| formula | symmetry | method | result |
|---|---|---|---|
| monoclinic K2Hg2Br5 | C2/m, monoclinic | r2SCAN+rVV10 | absorption cross section per particle volume (C_abs/V) for a small sphere immersed in water, 400 to 700 nm 11 μm²/μm³; absorption cross section per particle volume (C_abs/V) for a small sphere immersed in water, 700 to 1350 nm 13 μm²/μm³ |
| Sn5TeS4 | C2/m | r2SCAN+rVV10 | compression modulus 50 GPa |
| C8H8S4 | P21/c | DFT-HSE06 | calculated band gap Eg 2.64 eV |
| tetragonal Zr3Pd2Cu | P4/mmm, tetragonal | DFT-r2SCAN | Zr 4d projected DOS at the Fermi level (states/eV per Zr atom) 1.48; Pd 4d projected DOS at the Fermi level (states/eV per Pd atom) 0.38; Cu 3d projected DOS at the Fermi level (states/eV per Cu atom) 0.23 |